Calculated properties

At the GGA-PBEsol level, substitutional niobium on the tantalum site (site 3 of 3) in Ta3WMo3 (R3m, no. 160) (under -2.25% of biaxial strain in the (0001) plane, 1 in 12) shows a substitutional energy of 0.13 eV. According to GGA-PBE, LiAg3(10-11) (P63/mmc, no. 194) (10.1 Å film) has a vacuum work function of 3.49 eV. According to GGA-PBE, CoPdSi2 (P21, no. 4) has an average volume per atom of 12.6 Å³/atom. According to rev-vdW-DF2, an atomically thin sheet of PbGeCTe (P3m1, no. 156) (2 layers) has a mean nearest-neighbour (NN) spacing of 2.289 Å, a height difference Δz between the highest and lowest atoms of 14.85 Å and a mean interlayer spacing ⟨d⟩ of 9.131 Å. At the revPBE level, Ga5P2As3 (Cm, no. 8) shows an electron band mass of 0.07 m0. At the DFT-LDA level, a neutral Sn vacancy (site 2 of 2) in Si3GeSn2 (P3m1) (24-atom cell, from the pure elements) (remark: doubtful: it includes the strain energy of another functional's geometry) shows an energy of formation of 0.55 eV. At the GGA-PBE level, Sr4Sn2BiSbP4 (I4mm, no. 107) shows a volumetric mass density of 4.884 g/cm^3, a mean nearest-neighbour (NN) spacing of 2.693 Å, an a-axis length of 6.266 Å, a unit cell dimension c of 18.05 Å, a ⟨dNN⟩ for Bi of 2.574 Å and a ⟨dNN⟩ for Sb of 2.482 Å. According to MS2, substitutional antimony on the tin site in Na6ZnSn2 (C2/m, no. 12) (25% Sb) has a DOS within ~0.4 eV of EF of 0.223 states/eV per atom. At the GGA-PBEsol level, CaZrAl2Pb2(100) (I4mm, no. 107) (6.4 Å film) (remark: doubtful: it includes the strain energy of another functional's geometry) shows a surface energy of 1.01 J/m2. At the DFT-LDA level, D024 TiPd3(0001) (11.3 Å film) (remark: doubtful) shows a DOS within ~0.2 eV of EF of 0.300 states/eV per atom. At the PET-OMAD-S (machine-learned potential) level, substitutional lithium on the copper site in Al2Cu (P-3m1, no. 164) (under +2% of biaxial strain in the (0001) plane ({111} on the underlying cubic axes), 1 in 9) shows a substitutional energy of 0.02 eV. According to GGA-PBE, Pd4Ni2Si3(010) (Amm2, no. 38) (15.9 Å film) has a vacuum work function of 4.57 eV.